1. Zr2B2C [R-3m, rhombohedral]: DFT (r2SCAN) ρ 6.28 g/cm3, formation energy with respect to competing phases 35 meV per atom, cohesive energy Ec 7.28 eV atom⁻¹, density of states at the Fermi energy 0.09 per eV per atom
2. CsSiPTe [I-4, tetragonal]: r²SCAN+rVV10 ρ 3.51 g/cm3, formation energy with respect to competing phases 118 meV per atom, cohesive energy Ec 3.46 eV atom⁻¹
3. ZnNbOCl4 [Cm, monoclinic]: r²SCAN+D4 ρ 3.40 g/cm3
4. CsI2Br [R3m]: DFT (r2SCAN) ρ 4.30 g/cm3, formation energy with respect to competing phases 37 meV per atom, cohesive energy Ec 2.15 eV atom⁻¹
5. Co2AlB2 [Cmmm, orthorhombic]: DFT (PBEsol) ρ 6.30 g/cm3, density of states at the Fermi energy 0.62 per eV per atom
6. SrNi5P3 [Cmcm, orthorhombic]: DFT (r2SCAN) ρ 6.52 g/cm3, formation energy with respect to competing phases -12 meV per atom, cohesive energy Ec 4.68 eV atom⁻¹, density of states at the Fermi energy 0.49 per eV per atom
7. Na2Ti2As2N [I4/mmm, tetragonal]: r²SCAN+rVV10 ρ 4.11 g/cm3, formation energy with respect to competing phases 48 meV per atom, cohesive energy Ec 4.37 eV atom⁻¹, density of states at the Fermi energy 0.37 per eV per atom
8. SrSnSe2 [Pmn21]: r²SCAN+rVV10 ρ 5.18 g/cm3, cohesive energy Ec 4.08 eV atom⁻¹